First-principles data

Within r2SCAN+rVV10, the etch step (*Ge)3GeBr + H2O(g) → (*Ge)2GeBr(OH) + *GeH (H2O breaking the Ge-Ge back bond) on Ge(111), with one Br on each top Ge atom (1.25 nm² cell) is found to have a ΔE_ZPE for the barrier measured from the adsorbed state of -0.10 eV, a zero-point energy correction to the transition-state energy, relative to the separated reactants of -0.06 eV, a ΔZPE of adsorption before reaction of 0.04 eV and a ZPVE correction to ΔE_rxn (product relative to separated reactants) of -0.01 eV.

Within r2SCAN+rVV10, the reaction O-ZnMe* + NH3 → O-Zn(NH2)* + CH4 (co-reactant's ligand exchange; following O-H* + ZnMe2 → O-ZnMe* + CH4; the grafted Zn is bonded to one O of the surface) on α-cristobalite SiO2(101) with 4.9 single silanols per nm² (1.63 nm² cell) is found to have a ZPE contribution to Ea (from the adsorbed state) of -0.11 eV, a zero-point energy correction to the transition-state energy relative to the separated reactants of 0.00 eV, a zero-point correction to the adsorption energy of the unreacted molecule of 0.11 eV and a zero-point vibrational energy (ZPVE) correction to the energy of reaction, from separated reactants to separated products of 0.01 eV.